Simulation summary

[DFT-PBEsol] single vacancy on the (10-10) face of hexagonal close-packed ruthenium, in a larger cell of 165 sites, ideal cut, lowest-energy termination (remark: not checked against measurements): formation energy with respect to the bulk = 1.09 eV
[DFT-r2SCAN] an extra Ru atom in amorphous SiBCN with 8% H, charge +3, Fermi level at mid-gap, mean over cells' lowest sites (remark: not checked against measurements; the glass is a bond-switching model; the guest binds to a flaw of the glass in some cells; the glass settled further in some cells; charge or spin leaves the guest in some cells): formation energy with μ_Ru = E(bulk Ru) = 3.84 eV, solution energy (atomic Ru reference) = -2.43 eV
[DFT-r2SCAN] SiO2/Si(110), Si dangling bond (backed by three Si, a centre of the Pb family) with added F near the interface, 0.8 Å from interface 2 on the Si side (remark: one site in one model; shallow levels aren't counted; a lower structure may be missing): charge state of lowest formation energy over the whole Si band gap = 0.00 e
[RPBE//rev-vdW-DF2] an adlayer of OH on Si-terminated MnP-type RhSi(011) (axes b < a < c), 1.58 nm² cell (remark: not checked against measurements; the surface itself rearranges; lies above a mixture of thinner and denser layers in rev-vdW-DF2): mean formation energy per adsorbate at 6.3 per nm², against H2O(g) and H2(g) = -0.68 eV, mean formation energy per adsorbate at 7.6 per nm², against H2O(g) and H2(g) = -0.54 eV, mean formation energy per adsorbate at 10.1 per nm², against H2O(g) and H2(g) = -0.31 eV, mean formation energy per adsorbate at 12.6 per nm², against H2O(g) and H2(g) = -0.18 eV
[optB88-vdW//rev-vdW-DF2] the reaction CNH* → CN* + H* on Ni/Si-terminated NiSi(111) (remark: not checked against measurements): reaction energy at infinite separation of the adsorbed species = -0.21 eV
[LAK on r2SCAN geometries] amorphous gallium zinc oxide with an atomic Ga:Zn ratio of 2:1, Ga atom (bonded to 5 O; to 4 O without the defect; 3.84 Å from the defect) at interstitial H (charge -1; as H on metal; nearest metals Ga at 1.6 Å, Ga at 1.9 Å, Ga at 2.6 Å, Zn at 2.7 Å and Zn at 3.2 Å) (remark: such values missed their lab check; a learned potential made the glass; usually not the lowest form at this charge): C_Q(⁷¹Ga) = -10.5 MHz
[PBEsol + transition-state theory with r2SCAN vibrations] adatom of aluminum on the D022 Al3V(101) surface whose top layer is aluminum, unreconstructed surface, lowest-energy termination (remark: the same calculation in r2SCAN missed its lab check on pure metals' adatoms; this ideal face wouldn't be stable in equilibrium): log10 of the single-defect diffusivity transverse to [010] in cm² s⁻¹ at 300 °C = -11.2
[r2SCAN+rVV10] cluster of 5 Ag atoms on the bare (0001) surface of α-Al2O3, lowest-lying isomer found, unreacted with the support (remark: this method missed its lab check; the flat form isn't level): average adatom–adatom binding energy per atom of the cluster, isolated-adatom reference (positive = attractive) = 1.19 eV, reaction energy for cluster(N) → cluster(N−1) + isolated adatom, all adsorbed = 1.26 eV, formation energy per atom relative to the bulk metal = 1.10 eV, Eb/n relative to isolated gas-phase atoms (positive = bound) = 2.08 eV, dissociation energy into adsorbed 3-atom and 2-atom clusters = 1.33 eV
[HSE06 ΔSCF on r2SCAN+rVV10 geometries] Si(111) slab with every first-layer Si singly terminated by H, surface Si atom (bonded to 2 Si, and to 2 O of the adsorbate; 0.7 Å above the adsorbate-free surface's top heavy atom) beside reacted H2O2 (split into 2 × OH (on Si)), at a coverage of 0.87/nm² (remark: other products may be lower): binding energy Eb of the silicon 2p3/2 level with respect to the vacuum level of the surface without adsorbates (calibrated to one measured line) = 105.59 eV, Si 2p3/2 core-level shift with respect to the substrate line = 1.53 eV
[r2SCAN+rVV10] am-SiO2 with a surface OH concentration of 4.1 per nm², surface O atom (bonded to H and Si, and to Al of the adsorbate; 0.5 Å below the adsorbate-free surface's top heavy atom) beside the adsorbed product of the step O-H* + O-AlMeCl* → (O)2AlCl* + CH4 (earlier: AlMe2Cl monomer binds at O-H and loses Me as CH4), at a coverage of 0.69/nm² (remark: one small patch, and a learned potential made the glass; the surface is metastable, as it has a lower form; the product may have lower forms): length of the O–H bond = 0.97 Å, length of the O–Si bond = 1.72 Å, bond length between surface O and adsorbate Al = 1.98 Å
[PBE0-D3(BJ)//ωB97X-D3(BJ)] ionizing electron–CrO2(NH2)2 collision producing CrO2(NH2) + NH2⁺ + 2e in the gas phase (remark: not checked against measurements; the double hybrid and the other functionals disagree; a structure keeps a stray imaginary mode): 0 K thermochemical limit for the reaction = 13.67 eV
[r2SCAN+rVV10] one Li atom on free-standing pristine monolayer h-BN, at 2% biaxial tension, at the transition state for passing through: sheet deformation energy = 4.02 eV